{"compound": "WOCl4 + HI → W(OH)Cl4I (addition, gas phase)", "method": "transition-state theory with Eckart tunneling on PW6B95-D3(BJ)//ωB97X-D3(BJ)", "remark": "not checked against measurements; may be far slower at low pressure", "log₁₀[k∞(100 °C)/(cm³ molec⁻¹ s⁻¹)]": -25.8, "log₁₀[k∞(200 °C)/(cm³ molec⁻¹ s⁻¹)]": -23.3, "log₁₀[k∞(300 °C)/(cm³ molec⁻¹ s⁻¹)]": -21.5, "log₁₀[k∞(400 °C)/(cm³ molec⁻¹ s⁻¹)]": -20.3}
{"compound": "adsorbate-free monoclinic WO3(001) surface", "system": "ordered monolayer of the alcohol C12H26O (R-OH → RO* + H*, R = dodecyl, H* on a surface anion), 1.84 molecules per nm², 1 per cell", "method": "rev-vdW-DF2", "remark": "this kind of calculation missed its lab check; protons moved, so the layer isn't quite the equation's product", "monolayer thickness d between the uppermost atoms of the uncoated substrate and of the molecules, neglecting H [Å]": 5.5}
{"compound": "a-InGaZnO4 (low density, 5.24 g/cc)", "system": "In atom (neighbours O at 2.02, 2.05, 2.15, 2.19 and 2.26 Å; nearest metal Ga at 2.88 Å), defect-free, quenched sample 6", "method": "DFT-r2SCAN", "remark": "not checked against measurements; a learned potential made the glass", "ΔEB(In 1s, initial state) with respect to the pristine-film In average [eV]": 0.22}
{"compound": "aqueous conversion of [Cu(H2PO4)2(H2O)4] (octahedral, doublet, ligand bound by 2 phosphoryl O, protonated at phosphoryl O ×4) to [Cu(H2PO4)2(H2O)3] (square pyramidal, doublet, ligand bound by 2 phosphoryl O, protonated at phosphoryl O ×4)", "system": "balanced by liquid water; ligand, in any protonation state: phosphate", "method": "PBE0-D3(BJ)/SMD//B3LYP-D4 with no outer waters", "remark": "not checked against measurements", "ΔG° at 25 °C [kJ/mol]": -5.6}
{"compound": "AlN (wurtzite), In content 8.33% and Y content 8.33% of cation sites", "system": "stress-free, one quasi-random Al40In4Y4N48 cell", "method": "DFT-PBEsol", "remark": "not checked against measurements", "lattice parameter a [Å]": 3.204, "cell parameter c [Å]": 5.097}
{"compound": "polar orthorhombic (Pca21) HfO2 with Si on 6.25% of the cation sites", "system": "clamped to the polar phase's (001) plane at +2% biaxial strain, in its own lowest orientation, one quasi-random Hf30Si2O64 cell", "method": "r²SCAN+rVV10", "remark": "not checked against measurements", "energy with respect to the monoclinic-phase film [meV per formula unit]": 54.5}
{"compound": "clean Co(0001)", "system": "reaction [C5H7O2]* + MoO2Cl2 → Cl* + [C5H7O2]MoO2Cl* at a full inhibitor layer of acetylacetone (enol) (bound by Hacac → C5H7O2* + ½ H2; 2.7 per nm²), 1.47 nm² cell", "method": "r²SCAN+rVV10", "remark": "not checked against measurements; a structure isn't fully relaxed; from a constrained structure, not a true saddle; the adsorbed precursor is ionized, so this holds only at about one per cell", "activation energy Ea referenced to the adsorbed state [eV]": 0.71}
{"compound": "orthorhombic NiSe5Ta2", "system": "r2SCAN structure, axes a < b < c", "method": "LAK + Boltzmann transport with a constant mean free path", "remark": "the same calculation in r2SCAN missed its lab check; without dispersion, so weakly bound layers or chains may lie too far apart; the mean Hall coefficient's sign depends on the scattering that is assumed; so anisotropic that a polycrystal's value can lie far from the mean", "ordinary Hall coefficient for B ∥ a and ωcτ ≪ 1 at 295 K (RH < 0 for electrons) [×10⁻¹⁰ m³/C]": -25.0, "ordinary RH (B ∥ b, B → 0, 295 K) [×10⁻¹⁰ m³/C]": 96.7, "ordinary Hall resistivity per unit field ρH/B at 295 K for weak B along c (negative for electron-like conduction) [×10⁻¹⁰ m³/C]": -143, "orientation-averaged normal Hall coefficient at 295 K (low field, negative for n-type conduction) [×10⁻¹⁰ m³/C]": -23.9}
{"compound": "AuAl2", "space_group": "Fm-3m", "system": "Cl on Al's site", "method": "DFT-PBEsol", "remark": "not checked against measurements", "E_f − E_f,min for Cl sites, Au-rich limit bounded by zero native defect formation energy [eV]": 0.00, "E_f − E_f,min for Cl sites, Al-rich limit bounded by zero native defect formation energy [eV]": 1.24, "formation energy relative to the most stable Cl site, at the midpoint of the chemical potential range [eV]": 0.00}
{"compound": "gas-phase reaction Ta(NtBu)(NEtMe)3 + H2O → Ta(NtBu)(NEtMe)2(OH) + HNEtMe", "method": "transition-state theory on PBE0-D3(BJ)", "remark": "not checked against measurements; the reactants first form a complex; the barrier from the reactants' complex may be much higher", "log10 k_eff (s⁻¹) per molecule at 100 Pa co-reactant pressure and 200 °C": 2.5, "log10 k_eff (s⁻¹) per molecule at 100 Pa co-reactant pressure and 300 °C": 2.4, "log10 k_eff (s⁻¹) per molecule at 100 Pa co-reactant pressure and 400 °C": 2.3}
{"compound": "ferroelectric Pca2_1 Hf0.5Zr0.5O2(001) film sandwiched between Nb(110) electrodes under short-circuit conditions", "system": "8 cation planes thick, ordered alloy, bcc Nb strained to fit the film, abrupt single-domain model, polarization counted from cubic fluorite", "method": "LDA on r²SCAN+rVV10 geometries", "remark": "not checked against measurements", "normal component of the electric field within the film (negative if directed against the polarisation) [MV/cm]": -1.0}
{"compound": "polar o-phase (Pca21) HfO2 (010) film with 3 layers of metal ions and vacuum on both sides", "system": "polar axis c, bare", "method": "LDA on r²SCAN+rVV10 geometries", "remark": "not checked against measurements", "energy of the parent bulk crystal relative to the bulk monoclinic (P21/c) phase [meV per cation]": 48.6}
{"compound": "CH3-functionalized Si(111) surface with one group bonded to each top-layer Si", "system": "band of the rock of CH3 bonded to Si (18 modes per cell), 1.2 nm² cell", "method": "r²SCAN+rVV10", "lower end of the band's harmonic frequency range [cm^-1]": 758, "highest harmonic frequency in the band [cm^-1]": 782}
{"compound": "2H-MoS2", "space_group": "#194", "system": "Rh replacing Mo (Rh_Mo), in the growth that favours it most, with chemical potentials relative to the elements of -1.17 eV for Rh and -2.38 eV for Mo", "method": "r²SCAN+rVV10 with HSE06 band edges", "remark": "not checked against measurements", "formation energy in the +1 charge state with the Fermi level at the valence band maximum [eV]": 2.49, "formation energy in the 0 charge state with the Fermi level at the valence band maximum [eV]": 2.86, "formation energy in the -1 charge state with the Fermi level at the valence band maximum [eV]": 3.65, "defect formation enthalpy with the Fermi energy at midgap [eV]": 2.86}
{"compound": "A-type La2O3", "system": "O self-interstitial (O_i), charge +1, spin 1/2, about Ci symmetry, nucleus: La with 7 O at 2.37 to 2.75 Å, 4.11 Å from the atom with the most spin, mean of 2 alike", "method": "DD-PBE0 on HSE06 geometries", "remark": "this charge is never the stable one; the isotropic part lacks core polarization", "A_iso(¹³⁹La) [MHz]": 1.23, "anisotropic HF constant b of ¹³⁹La (defined by A∥ = a + 2b) [MHz]": 0.49}
{"compound": "zinc-blende BN", "system": "vacancy–C complex (V_B–C_N), in its lowest form at each charge", "method": "DD-r²SCAN", "remark": "not checked against measurements", "acceptor level (−/0) above Ev [eV]": 2.50, "pressure coefficient of ε(0/-1) − EV [meV/GPa]": 1, "pressure derivative of the (0/-1) level depth below the conduction-band minimum [meV/GPa]": 2}
{"compound": "amorphous InGaZnO_x (In/Ga/Zn molar ratio 10/1/1)", "system": "In atom (bonded to 6 O; 3.84 Å from the defect) at an O vacancy (charge 0; the missing O was bonded to 3 In; nearest metals In at 1.3 Å, In at 1.9 Å, In at 2.5 Å, In at 3.6 Å and In at 3.6 Å)", "method": "LAK on r²SCAN geometries", "remark": "such values missed their lab check, which had only other elements; a learned potential made the glass; includes a lasting rearrangement of the glass", "¹¹⁵In NMR quadrupolar coupling parameter C_Q [MHz]": 233}
{"compound": "clean Mo(110)", "system": "bis(ethylbenzene)molybdenum adsorbed on a full inhibitor layer of ethanol (bound by EtOH → C2H5O* + ½ H2; 5.9 per nm²), less one molecule per cell,, 1.54 nm² cell", "method": "r²SCAN+rVV10", "remark": "not checked against measurements; the reference layer relaxed to a lower form", "energy of molecular adsorption, with negative values meaning bound [eV]": -0.80}
{"compound": "gaseous MoSCl⁺", "system": "triplet, cation of: chlorosulfidomolybdenum", "method": "ωB97X-D3(BJ)", "zero-point vibrational energy (ZPVE) [eV]": 0.078}
{"compound": "low-density amorphous form of SiO2", "system": "one He atom, at one cell's bottleneck, in a ring of 9 Si and 9 O atoms, centred 2.86 Å from the nearest atom of the undisturbed glass, closest contact He to O 2.88 Å, at the transition state", "method": "r²SCAN+rVV10", "remark": "the glass is a bond-switching model", "highest harmonic eigenfrequency of the guest with the glass immobilised [cm^-1]": 160, "2nd highest harmonic normal-mode frequency of the gas species with the glass network fixed [cm^-1]": 100}
{"compound": "gaseous ScOF", "system": "name: fluorooxoscandium", "method": "ωB97M-V without VV10//ωB97X-D3(BJ)", "μ [D]": 6.53}
{"compound": "H_i in amorphous Ga2O3", "system": "charge -1, as a hydroxyl whose O is bonded to Ga at 1.83 Å, Ga at 2.03 Å, with the next O 1.98 Å from H", "method": "DFT-r2SCAN", "remark": "a learned potential made the glass; this method's wavenumbers just missed their lab check", "calculated harmonic O-H stretch frequency [cm^-1]": 3492, "bond length d(O-H) [Å]": 0.978, "q_Bader(H) [e]": 0.61}
{"compound": "ZnO (wurtzite), Na content 16.7% and Al content 16.7% of cation sites", "system": "stress-free, one quasi-random Zn32Na8Al8O48 cell, single domain", "method": "r²SCAN+rVV10", "frozen-ion piezoelectric stress coefficient e33 [C/m2]": -0.46, "internal-strain term of e33 [C/m2]": 1.67, "unrelaxed-ion elastic constant C33 [GPa]": 297}
{"compound": "fcc Cu", "system": "substitutional Ti (Ti_Cu)", "method": "DFT-r2SCAN", "remark": "the same calculation in PBEsol missed its lab check", "isotropic elastic dipole (positive for lattice expansion) [eV]": 5.3}
{"compound": "hydroxylated α-Al2O3(0001) surface with 15.3 bridging OH groups per nm²", "system": "O atom (in CH3O3S; bonded to S; accepting 2 H bonds from O; one of 2 alike) of the adsorbed product of the step OH* + MeSO3H → O3SMe* + H2O, coverage 0.73 per nm²", "method": "PBEsol ΔSCF on r²SCAN+rVV10 geometries", "remark": "its lab check passed, but had no case like this; the product may have lower forms", "O 1s binding energy (referenced to the vacuum level of the adsorbate-free surface, calibrated to one measured line) [eV]": 536.32, "O 1s relative binding energy (substrate line set to zero) [eV]": 1.98}
{"compound": "Ga-doped Si3Ge (P-4m2, 1.5×10²¹ cm⁻³, 12.5% of Ge sites substituted)", "system": "ordered alloy, periodic array of neutral dopants, at the undoped r2SCAN lattice, no spin-orbit coupling", "method": "DFT-r2SCAN", "remark": "the same calculation in HSE06 missed its lab check", "theoretical ΔEg on doping (host-like band edges) [eV]": -0.063}
{"compound": "Al(Me-amd)(CH3CH(CH2)CH3)2 on the mixed Al/Ir termination of IrAl(110)", "system": "Me-amd: N,N'-dimethylacetamidinate", "method": "rev-vdW-DF2", "internal C-H bond length of the adsorbate [Å]": 1.16, "internal Al-N bond length of the adsorbate [Å]": 2.22, "largest C-N bond length inside the adsorbate [Å]": 1.49}
{"compound": "amorphous InGaZnO_x (In/Ga/Zn molar ratio 2/1/2)", "system": "O atom (bonded to 3 In and 1 Ga; 3.45 Å from the defect) at interstitial H (charge -1; as a hydroxyl; nearest metals In at 2.6 Å, In at 2.6 Å, Zn at 2.7 Å, Zn at 2.8 Å and Zn at 3.0 Å)", "method": "HSE06 on r²SCAN geometries", "remark": "such values missed their lab check; a learned potential made the glass; it may ionize in a larger cell; metals trap two of the electrons, and in HSE06 such forms are almost never as stable as charge +1; includes a lasting rearrangement of the glass", "oxygen-17 quadrupolar coupling C_Q [MHz]": 2.36}
{"compound": "polar o-phase (Pca21) Hf0.5Zr0.5O2 (001) film with 8 layers of metal ions and vacuum on both sides", "system": "polar axis c, Hf and Zr in alternate planes, with 1 × (OH⁻ added on the positive face and H⁺ added on the negative face) per 26 Å² cell", "method": "HSE06 on r²SCAN+rVV10 geometries", "remark": "this method missed its lab check; sensitive to the arrangement of H; the k-mesh can miss a band edge", "bulk-referenced ionization potential of the positively polarized surface [eV]": 7.67, "bulk-based ionization potential (IP) of the negative polar face [eV]": 7.27}
{"compound": "the gas-phase dissociative electron attachment e⁻ + WF4(OH) → WF3(OH) + F⁻", "method": "ωB97M-V//ωB97X-D3(BJ)", "remark": "not checked against measurements", "thermodynamic threshold energy at 0 K [eV]": 1.44}
{"compound": "SiO2-on-Si3N4 structure", "system": "Si atom (bonded to 1 O at 1.61 Å, 2 N at 1.67 to 1.80 Å and 1 Cl at 2.02 Å; bonded to the added Cl; 0.8 Å into the amorphous Si3N4 from the interface) at a Si dangling bond (backed by two N and one O) with added Cl (charge 0; 0.1 Å into the amorphous SiO2 from the interface) in a stack", "method": "r²SCAN ΔSCF on HSE06 geometries", "remark": "atoms' shifts narrowly missed their lab check; one small model of the interface; the frozen core made Si's shifts 12% too large in test molecules", "Si 2p binding energy shift with respect to the same atom without the defect [eV]": 0.67}
{"compound": "clean Ti-terminated TiN(111) surface with an adsorbed Ni_6 cluster", "system": "lowest flat-lying form", "method": "DFT-PBEsol", "remark": "the slab's magnetism may be an artefact", "d_min(Ni-Ni) in the cluster [Å]": 2.49, "shortest distance to a surface Ti atom [Å]": 2.33, "net atomic charge summed over the cluster, Bader method [e]": -3.72, "cluster-projected net spin moment, Hirshfeld scheme [Bohr magnetons]": 0.0, "cluster–substrate binding energy excluding the relaxation of the detached cluster (positive = bound) [eV]": 18.63}